First-principles data

According to PBEsol, AsGe2Mg2P3 (C2) has a hole eff. mass (directional harmonic avg.) of 0.241 m_e, an isotropic shear modulus μ (Hill approximation) of 28.75 GPa, a Young's modulus (Voigt–Reuss–Hill average) of 75.21 GPa, a frequency of the highest optical mode at Γ in the computed cell of 375.8 cm^-1, a mixing energy relative to MgGeP2 and MgGeAs2 in the I-42d structure of 1.919 meV atom⁻¹ and a Poisson's ratio νH in the Hill approximation of 0.308. According to r2SCAN, K2LiNaS4Zn2 (C222) (remark: doubtful) has a hole eff. mass (directional harmonic avg.) of 1.206 m_e. According to LDA, Al5AsP2Sb2 (R3m) has a hole eff. mass (directional harmonic avg.) of 0.268 m_e. According to PBEsol, BeHg2MgS6Zn2 (Cm) has a hole eff. mass (directional harmonic avg.) of 0.418 m_e, an isotropic shear modulus μ (Hill approximation) of 25.63 GPa, a Young's modulus (Voigt–Reuss–Hill average) of 68.40 GPa, a frequency of the highest optical mode at Γ in the computed cell of 536.1 cm^-1, a mixing energy relative to MgHg2Zn3S6 and MgHg2Be3S6 in the Cm structure of 9.824 meV atom⁻¹ and a Poisson's ratio νH in the Hill approximation of 0.334. According to PBEsol, CdCsKO2 (C2/m) (remark: doubtful) has a hole eff. mass (directional harmonic avg.) of 2.034 m_e. At the r²SCAN+D4 level, AlCu2GaO4 (P-6m2) (remark: doubtful) shows a hole eff. mass (directional harmonic avg.) of 2.936 m_e. At the r2SCAN level, NaLuTe2 (R-3m) shows a hole eff. mass (directional harmonic avg.) of 0.327 m_e. At the r2SCAN level, PtSeSn (Pca21) shows a hole eff. mass (directional harmonic avg.) of 0.317 m_e. At the r2SCAN level, Sr2BiTaO6 (C2/m) shows a hole eff. mass (directional harmonic avg.) of 0.490 m_e and a frequency of the highest optical mode at Γ in the computed cell of 767.9 cm^-1. According to r2SCAN, HfO8SiSn2 (C2/m) has a hole eff. mass (directional harmonic avg.) of 1.691 m_e, an isotropic shear modulus μ (Hill approximation) of 117.3 GPa, a Young's modulus (Voigt–Reuss–Hill average) of 300.6 GPa, a Poisson's ratio νH in the Hill approximation of 0.282 and a polycrystalline longitudinal elastic wave velocity vl of 7.322 km/s. At the GLLB-SC level, H6SnSr (Fm-3m) (remark: doubtful) shows a hole eff. mass (directional harmonic avg.) of 1.216 m_e. At the PBEsol level, Mg3CdO4 (Imm2) shows a hole eff. mass (directional harmonic avg.) of 1.968 m_e, an isotropic shear modulus μ (Hill approximation) of 46.07 GPa, a Young's modulus (Voigt–Reuss–Hill average) of 123.2 GPa, a Poisson's ratio νH in the Hill approximation of 0.337 and a polycrystalline longitudinal elastic wave velocity vl of 6.656 km/s.